Computed values

[r2SCAN+rVV10] Br3LuTb [Pbam]: volume = 33.5 Å3/atom